DFT results

optB88-vdW gives Mn$_{2}$BaSb$_{2}$ (I4/mmm) (remark: in its own antiferromagnetic order) a net spin moment of 0.00 μ_B/atom. RPBE gives Pd$_{2}$Si (P-62m) a net spin moment of 0.00 μ_B/atom.